Formula & System & Theory & Remark & Segregation energy relative to a substitutional site in bulk Cu (negative = favorable segregation) [eV] \\
\hline
titanium at the Σ13 (320)[001] symmetric tilt boundary of face-centered cubic Cu & solute on the Cu site 2.7 Å away from the interface plane, boundary area of 0.69 nm² per solute atom & r2SCAN & this method missed its lab check & -0.10 \\